DFT results

- NbAs (I4$_{1}$md), freestanding 2.95 nm (001) film, thickness: 20 atomic layers, termination: asymmetric (Nb on top), adsorbate: F (ordered, top side only), coverage: 8.3 atoms/nm²: r2SCAN electronic density of states D(E$_{F}$) per atom of the conducting material 0.241 states/(eV atom)
- Ta (P4$_{2}$/mnm), bound vacancy–carbon pair, energetically favoured Ta site, 7-fold Ta coordination of C, host Ta moved off-site: RPBE on rescaled r²SCAN geometries (remark: not checked against measurements; includes the vacancy's move to another kind of site) interstitial C–vacancy binding energy without zero-point correction (positive = attractive) 0.38 eV, trapping energy of interstitial carbon at the vacancy (positive if trapping is favourable, including r2SCAN zero-point energy) 0.38 eV
- one V atom on a substrate-free GaS single layer with an isolated S vacancy in the uppermost S plane, transition-state structure for through-plane migration across the sheet: r²SCAN+rVV10 signed height from the midplane of the layer, positive above -1.67 angstrom, Bader charge of V 1.06 e, m$_{Hirshfeld}$(V) 2.42 μB, net spin moment 3 μB, shortest V–S distance d$_{min}$ 2.29 angstrom, shortest V–Ga distance d$_{min}$ 2.39 angstrom
- amorphous gallium-zinc oxide (5:1 Ga:Zn), Ga atom (bonded to 4 O; 3.81 Å from the defect) at interstitial H (charge -1; as H on metal; nearest metals Zn at 1.7 Å, Ga at 1.7 Å, Zn at 2.8 Å, Ga at 3.1 Å and Ga at 3.1 Å): LAK on r²SCAN geometries (remark: such values missed their lab check; a learned potential made the glass; usually not the lowest form at this charge) nuclear quadrupole coupling constant C_Q of ⁷¹Ga -17.4 MHz
- bixbyite In$_{2}$O$_{3}$ (Ia$\bar{3}$), Mo-on-In substitution, charge +1, spin 1, on the In site with 6 O at a mean 2.19 Å, about C2 symmetry, nucleus: In with 6 O at 2.13 to 2.26 Å, 3.38 Å from the atom with the most spin, mean of 2 alike: HSE06 (remark: the isotropic part lacks core polarization) smallest-magnitude principal value of the ¹¹⁵In hyperfine tensor 106 MHz, intermediate-magnitude principal value of the ¹¹⁵In hyperfine tensor 106 MHz, largest-magnitude principal component of the indium-115 hyperfine interaction 112 MHz
- polar orthorhombic (Pca21) Hf0.5Zr0.5O2 with Ho on 18.8% of the cation sites and compensating vacancies on 4.69% of the O sites, stress-free, one quasi-random Hf13Zr13Ho6O61 cell: r2SCAN (remark: not checked against measurements; the polar phase is strongly distorted; a more distorted form of the stress-free polar phase is lower) Hill bulk modulus, B$_{H}$ 190 GPa, shear modulus G (VRH) 78 GPa
- GaN (space group P6_3mc) doped with 6.1×10²⁰ cm⁻³ of Hg replacing 1.39% of the Ga atoms, without spin-orbit coupling, periodic arrangement of neutral dopant atoms, undoped bulk r2SCAN cell dimensions: r2SCAN (remark: not checked against measurements; its carriers are neither clearly free nor bound) net magnetic moment per dopant 0.98 μB, Hg local moment 0.07 μB, spin moment on the atoms adjacent to Hg 0.40 μB
- zinc blende GaP (F$\bar{4}$3m), complex of an O-on-P substitution and a Ga vacancy, charge q = 0, electron spin 1, symmetry ≈ C_3v: r²SCAN on HSE06 geometries (remark: such values missed their lab check; not corrected for spin contamination) spin-spin contribution to the zero-field splitting D 758 MHz, magnitude of the zero-field splitting parameter E (spin-spin contribution only) 0.00 MHz
- wurtzite GaN (P6$_{3}$mc), complex of a Fe-on-Ga substitution and a Ge-on-Ga substitution, energetically preferred configuration in each charge state: DD-r²SCAN (remark: not checked against measurements) lowest principal value of the defect elastic dipole, q = +1, Fermi energy at the valence-band maximum (expansion positive) -1.7 eV, median eigenvalue of P$_{ij}$ for q = +1 and E$_{F}$ = E$_{v}$ (positive = lattice expansion) 1.3 eV, largest elastic dipole eigenvalue at charge +1, Fermi energy at the valence-band maximum (positive if the lattice expands) 1.5 eV
- amorphous indium-gallium oxide (1:2 In:Ga), 48 Ga atoms, undefected host, quenched structure no. 4: r2SCAN (remark: not checked against measurements; a learned potential made the glass) atom-to-atom spread (1σ) of the initial-state Ga 1s shift 0.27 eV, most negative initial-state Ga 1s XPS chemical shift from the mean binding energy -0.67 eV, maximum initial-state Ga 1s CLS (site BE minus the atoms' mean BE) 0.59 eV
- alpha-Al2O3 (R-3c), Hg on Al's site, charge +2, spin 1/2, about C1 symmetry, nucleus: O with 3 Al at 1.84 to 1.96 Å and 1 Hg at 2.10 Å, 4.22 Å from the atom with the most spin: HSE06 p-orbital spin population in the atom's PAW sphere 0.225 electrons
- a-InGaZnO$_{4}$ (low density, 5.24 g/cc), O atom (bonded to 1 In, 2 Ga and 1 Zn; to 1 In, 1 Ga and 2 Zn without the defect; 2.65 Å from the defect) at an O vacancy holding one H (charge -1; as H on metal; the missing O was bonded to 2 In and 1 Zn; nearest metals In at 1.5 Å, In at 1.8 Å, Zn at 2.1 Å, Ga at 3.3 Å and Zn at 3.5 Å): r2SCAN (remark: such values missed their lab check; a learned potential made the glass; it may ionize in a larger cell; metals trap two of the electrons, and in HSE06 such forms are almost never as stable as charge +1) nuclear quadrupole coupling constant C_Q of ¹⁷O -2.71 MHz, EFG asymmetry parameter η 0.43